Compound	System	Theory	Remark	¹¹⁵In Fermi contact hyperfine coupling [MHz]	Smallest-magnitude principal value of the ¹¹⁵In hyperfine tensor [MHz]	¹¹⁵In hyperfine coupling tensor principal component (intermediate in magnitude) [MHz]	Strongest principal hyperfine coupling to the indium-115 nucleus [MHz]
amorphous InGaZnO4 (cooled at 3 K/ps)	In atom (neighbours O at 2.14, 2.15, 2.18, 2.22, 2.31 and 2.52 Å; nearest metal Zn at 3.03 Å; 2.76 Å from the defect) at interstitial H (charge 0; as H on metal; nearest metals In at 2.0 Å, Ga at 2.1 Å, Ga at 2.7 Å, Ga at 2.7 Å and In at 2.8 Å)	r²SCAN	a learned potential made the glass; the structure isn't a minimum in HSE06; this method's Ga and In couplings were 30 to 70% too small in two measured radicals; the isotropic part lacks core polarization; this form is never the stable one in HSE06	-39.3	-38.3	-39.1	-40.5